Computed values

r2SCAN+rVV10 gives Ac$_{4}$IrBr$_{5}$ (Immm, #71) an interband ε2 (0.5 eV) of 8.0, an interband ε2 (0.75 eV) of 4.9, an interband ε2 (1 eV) of 8.2, an interband ε2 (1.25 eV) of 6.8, an interband ε2 (1.5 eV) of 3.2 and an interband ε2 (2 eV) of 3.2.
r²SCAN gives La2(CN2)NI (Cmmm) an electrons per atom (filled shells, La 5d) of 1.5, a band centre from the valence band top (filled shells, La 5d) of -2.74 eV, an electrons per atom (filled shells, La 4f) of 0.2, a band centre from the valence band top (filled shells, La 4f) of -1.55 eV, an electrons per atom (filled shells, C 2p) of 1.9 and a band centre from the valence band top (filled shells, C 2p) of -5.50 eV.
r²SCAN predicts that Nd$_{4}$Mg$_{3}$Co$_{2}$ (P2/m, #10) has an electrons per atom (filled shells, Nd 5d) of 2.6, a band centre from the Fermi level (filled shells, Nd 5d) of -1.48 eV, an electrons per atom (filled shells, Co 3d) of 7.9 and a band centre from the Fermi level (filled shells, Co 3d) of -1.94 eV.
r²SCAN predicts that CaMgGa$_{2}$ (P4/mmm, #123) has a permittivity at 633 nm (ε1) of -18 and a permittivity at 633 nm (ε2) of 12.
r2SCAN shifted to the HSE06 gap gives Na$_{2}$PdS$_{2}$ (Cmc2$_{1}$, #36) a refractive index at long wavelengths of 2.43, an electronic permittivity of 5.89, a refractive index at 589 nm of 2.70, a birefringence at long wavelengths of 0.583, a birefringence at 589 nm of 0.793 and an onset of direct absorption at 1 per μm of 2.61 eV.
r²SCAN predicts that LaNi$_{2}$AsP (P4/nmm, #129) has an interband ε2 (3 eV) of 10 and an interband ε2 (5 eV) of 8.3.
r²SCAN gives Zr$_{3}$C$_{2}$ (Fddd, #70) an interband ε2 (0.5 eV) of 52, an interband ε2 (0.75 eV) of 28, an interband ε2 (1 eV) of 26, an interband ε2 (1.25 eV) of 20, an interband ε2 (1.5 eV) of 18 and an interband ε2 (2 eV) of 14.
r2SCAN+rVV10 shifted to the HSE06 gap predicts that carbon dioxide (R$\bar{3}$c, #167) has a refractive index at long wavelengths of 1.51, an electronic permittivity of 2.29, a refractive index at 589 nm of 1.52, a birefringence at long wavelengths of 0.023, a birefringence at 589 nm of 0.024 and a Abbe number of 68. When CO2 (cubic) is measured, the refractive index is 1.4 (at 589 nm, solid CO2).